First-principles data

With r2SCAN+rVV10, we obtain for the reaction B-O + H2S → B-SH + H-O of one molecule with one B-O bond in BPSG oxide with atomic ratios B/Si = 3/14 and P/Si = 2/14 (simulation cell Si28B6P4O75) (single B–O bond (1.37 Å) selected for a low-lying transition state, with the B under attack coordinated by 3 O and the leaving O coordinated by 1 B + 1 Si, angle to the bond 127°, reactant complex (molecule adjacent, unreacted)) (remark: the glass is a bond-switching model) a q_Bader(attacked B) of 2.43 e, a partial charge (Bader) on the leaving O of -1.63 e, a Bader charge on the S atom of the molecule of 0.14 e and a Bader charge on the transferred H atom of -0.03 e.